DFT results

Within HSE03, CuAu-ordered Al$_{0.5}$In$_{0.5}$As [P$\bar{4}$m2] (remark: doubtful: it includes the strain energy of another functional's geometry) is found to have an enthalpy of mixing ΔH$_{mix}$ from the F$\bar{4}$3m end members InAs and AlAs of 13.53 meV per atom.